Calculated properties

r2SCAN+rVV10 predicts that K2NaMnCl6 (I4/m) has a largest spin moment on one atom of 3.733 μB.
PBEsol+D3(BJ) gives a Cd2Hg2STe3(11-20) slab (#160) (t_film = 11.2 Å) an ionization energy of 5.15 eV.